Q: What does r²SCAN give for LiHf3Re2 [P-3m1]?
A: The V/N is 17 Å^3/atom.

Q: What does r²SCAN+rVV10 with HSE06 band edges give for a film of Cr$_{3}$C$_{2}$(001) [Pnma] on C(100) [Fd$\bar{3}$m] (remark: this method failed a lab check: a barrier's change between two metals on one substrate)?
A: The φ$_{Bn}$ is 3.91 eV and the φ$_{Bp}$ is 1.39 eV.

Task: estimate the r²SCAN result for Mg3PN [Pm-3m].
Answer: net spin moment 0.0 μB/atom

Task: estimate the a fit to the RPA's screening (on r²SCAN's bands) result for Zn2GaTaN4 [I-42m].
Answer: range-separation parameter μ 1.42 Å⁻¹

Task: estimate the r²SCAN+rVV10 with HSE06 band edges result for the RbF(100) [Fm$\bar{3}$m]/ZnTe(100) [F$\bar{4}$3m] heterojunction.
Answer: VBO (RbF relative to ZnTe) -5.07 eV and CBO (RbF relative to ZnTe) 0.636 eV

Task: estimate the r²SCAN+rVV10 with HSE06 band edges result for a film of Y$_{3}$Ge$_{4}$(001) [Cmcm] on AlN(11$\bar{2}$0) [P6$_{3}$mc] (remark: this method failed a lab check: a barrier's change between two metals on one substrate).
Answer: φ$_{Bn}$ 2.56 eV and φ$_{Bp}$ 3.09 eV

Q: What does r²SCAN+rVV10 with HSE06 band edges give for a film of Ta$_{2}$N(10$\bar{1}$0) [P$\bar{3}$1m] on In$_{2}$O$_{3}$(100) [Ia$\bar{3}$] (remark: this method failed a lab check: a barrier's change between two metals on one substrate)?
A: The φ$_{Bn}$ is -0.688 eV and the φ$_{Bp}$ is 3.29 eV.

Q: What does r²SCAN+rVV10 give for C2/m Nb6C5(110) on Fm-3m SrF2(111)?
A: The d$_{min}$ (film–substrate) is 2.12 Å and the interfacial dipole energy is 0.937 eV.

Task: estimate the r²SCAN result for hexagonal HfWC$_{2}$ [#194].
Answer: bulk modulus 322 GPa

Task: estimate the r²SCAN+rVV10 result for Fm-3m Mg2Si(110) on R-3m RbLaO2(0001), fit 4.
Answer: work of separation (WoS) 0.218 J/m^2, d$_{min}$ (film–substrate) 3.68 Å and interfacial dipole energy 1.80 eV

Task: estimate the HSE06 with r²SCAN's spin-orbit shift result for HfSe2 on ZrSeS.
Answer: calculated band gap of ZrSeS 1.38 eV and calculated band gap of HfSe$_{2}$ 1.13 eV

Q: What does r²SCAN give for tetragonal Ca$_{2}$MgMn$_{2}$As$_{2}$O$_{2}$ [#139]?
A: The magnetisation μ_0M computed with the r²SCAN functional is 0.00 T.

Task: estimate the r²SCAN result for Sn on SiGe(110).
Answer: γ$_{int}$ 0.559 J/m^2

Task: estimate the HSE06 + spin-orbit coupling result for CdSe/MgSe on InP(001).
Answer: CBO (MgSe relative to CdSe) 1.30 eV, VBO (CdSe relative to MgSe) 0.919 eV, calculated band gap of CdSe 1.30 eV and calculated band gap of MgSe 3.52 eV

Task: estimate the r²SCAN+rVV10 result for Fm-3m Al(100) on Fm-3m NaH(100) (remark: this method failed a lab check: work of separation).
Answer: work of separation (WoS) 0.401 J/m^2

Q: What does HSE06 + spin-orbit coupling give for the Si$_{0.625}$Ge$_{0.3125}$Sn$_{0.0625}$/Si$_{0.71875}$Ge$_{0.28125}$ heterojunction on Si$_{0.75}$Ge$_{0.25}$(001)?
A: The CBO (Si$_{0.71875}$Ge$_{0.28125}$ relative to Si$_{0.625}$Ge$_{0.3125}$Sn$_{0.0625}$) is -0.0210 eV, the VBO (Si$_{0.625}$Ge$_{0.3125}$Sn$_{0.0625}$ relative to Si$_{0.71875}$Ge$_{0.28125}$) is 0.249 eV, the calculated band gap of Si$_{0.625}$Ge$_{0.3125}$Sn$_{0.0625}$ is 0.788 eV and the calculated band gap of Si$_{0.71875}$Ge$_{0.28125}$ is 1.02 eV.

Q: What does HSE06 + spin-orbit coupling give for the In$_{0.6875}$Ga$_{0.3125}$As/In$_{0.3125}$Ga$_{0.6875}$As heterojunction on In$_{0.75}$Al$_{0.25}$As(001)?
A: The CBO (In$_{0.3125}$Ga$_{0.6875}$As relative to In$_{0.6875}$Ga$_{0.3125}$As) is 0.0878 eV, the VBO (In$_{0.6875}$Ga$_{0.3125}$As relative to In$_{0.3125}$Ga$_{0.6875}$As) is -0.129 eV, the calculated band gap of In$_{0.6875}$Ga$_{0.3125}$As is 0.405 eV and the calculated band gap of In$_{0.3125}$Ga$_{0.6875}$As is 0.364 eV.

Q: What does HSE06 + spin-orbit coupling give for the InAs$_{0.875}$Sb$_{0.125}$/AlAs$_{0.25}$Sb$_{0.75}$ heterojunction on GaSb(001)?
A: The CBO (AlAs$_{0.25}$Sb$_{0.75}$ relative to InAs$_{0.875}$Sb$_{0.125}$) is 1.20 eV, the VBO (InAs$_{0.875}$Sb$_{0.125}$ relative to AlAs$_{0.25}$Sb$_{0.75}$) is 0.0473 eV, the calculated band gap of InAs$_{0.875}$Sb$_{0.125}$ is 0.135 eV and the calculated band gap of AlAs$_{0.25}$Sb$_{0.75}$ is 1.38 eV.

Task: estimate the HSE06 + spin-orbit coupling result for In0.1875Ga0.8125As/In0.1875Al0.8125P on GaAs(001).
Answer: CBO (In$_{0.1875}$Al$_{0.8125}$P relative to In$_{0.1875}$Ga$_{0.8125}$As) 0.0542 eV, VBO (In$_{0.1875}$Ga$_{0.8125}$As relative to In$_{0.1875}$Al$_{0.8125}$P) 0.950 eV, calculated band gap of In$_{0.1875}$Ga$_{0.8125}$As 1.03 eV and calculated band gap of In$_{0.1875}$Al$_{0.8125}$P 2.04 eV

Q: What does r²SCAN+rVV10 give for KF(100) [Fm$\bar{3}$m]/AgI(110) [F$\bar{4}$3m]?
A: The work of separation (WoS) is 0.170 J/m^2, the d$_{min}$ (film–substrate) is 2.31 Å and the interfacial dipole energy is -1.17 eV.

Task: estimate the r²SCAN+rVV10 with HSE06 band edges result for the CuInS$_{2}$(110) [I$\bar{4}$2d]/Si$_{3}$Ge(112) [P$\bar{4}$m2] [diamond structure (110)] heterojunction.
Answer: VBO (CuInS$_{2}$ relative to Si$_{3}$Ge) -0.760 eV and CBO (CuInS$_{2}$ relative to Si$_{3}$Ge) -0.397 eV

Task: estimate the r²SCAN result for Al2Ni2ScTa [C2/m] (remark: the magnetic order is undecided).
Answer: net spin moment 0.0 μB/atom

Task: estimate the r²SCAN result for the (11$\bar{2}$0) face of trigonal RbBeNbO$_{4}$ [#159].
Answer: E$_{surf}$ 0.5 J/m^2

Task: estimate the r²SCAN+rVV10 result for Pm-3m Ti3InN(111) on P63mc AlN(0001)A, fit 2.
Answer: d$_{min}$ (film–substrate) 2.00 Å and interfacial dipole energy -0.211 eV

Q: What does r²SCAN+rVV10 with HSE06 band edges give for Pm-3m KMgF3(100) on I-42m Cu2CdSnS4(001)?
A: The VBO (KMgF$_{3}$ relative to Cu$_{2}$CdSnS$_{4}$) is -3.96 eV and the CBO (KMgF$_{3}$ relative to Cu$_{2}$CdSnS$_{4}$) is 4.76 eV.

Q: What does r²SCAN+rVV10 give for Ba$_{3}$As$_{2}$O$_{8}$(0001) [R$\bar{3}$m]/CdS(110) [F$\bar{4}$3m]?
A: The work of separation (WoS) is 0.363 J/m^2, the d$_{min}$ (film–substrate) is 2.25 Å and the interfacial dipole energy is -1.63 eV.

Q: What does r²SCAN+rVV10 with HSE06 band edges give for the SiS$_{2}$(010) [Ibam]/Cu$_{2}$WS$_{4}$(001) [I$\bar{4}$2m] heterojunction?
A: The VBO (SiS$_{2}$ relative to Cu$_{2}$WS$_{4}$) is -0.524 eV and the CBO (SiS$_{2}$ relative to Cu$_{2}$WS$_{4}$) is 1.05 eV.

Q: What does a dielectric-dependent hybrid + spin-orbit coupling give for the PbTiO$_{3}$/CaSnO$_{3}$ heterojunction on Sr$_{0.5}$Pb$_{0.5}$Hf$_{0.5}$Ti$_{0.5}$O$_{3}$(001) (remark: this method failed a lab check: barrier for electrons)?
A: The CBO (CaSnO$_{3}$ relative to PbTiO$_{3}$) is 0.521 eV.

Task: estimate the r²SCAN+rVV10 result for NbIr$_{3}$(100) [Pm$\bar{3}$m]/ZnS(100) [F$\bar{4}$3m], coincidence cell 2.
Answer: d$_{min}$ (film–substrate) 2.40 Å and interfacial dipole energy -1.22 eV

Task: estimate the r²SCAN+rVV10 result for Si(100) [Fd$\bar{3}$m]/ZrO$_{2}$(100) [P4$_{2}$/nmc].
Answer: work of separation (WoS) 1.62 J/m^2, d$_{min}$ (film–substrate) 1.70 Å and interfacial dipole energy 2.44 eV

Q: What does r²SCAN+rVV10 with HSE06 band edges give for the KZnF$_{3}$(100) [Pm$\bar{3}$m]/CaF$_{2}$(110) [Fm$\bar{3}$m] heterojunction, coincidence cell 2?
A: The VBO (KZnF$_{3}$ relative to CaF$_{2}$) is 1.40 eV and the CBO (KZnF$_{3}$ relative to CaF$_{2}$) is -1.72 eV.

Q: What does r²SCAN+rVV10 give for NaBr(110) [Fm$\bar{3}$m]/Na$_{2}$HgO$_{2}$(110) [I4/mmm], coincidence cell 2?
A: The work of separation (WoS) is 0.416 J/m^2, the d$_{min}$ (film–substrate) is 2.36 Å and the interfacial dipole energy is 0.480 eV.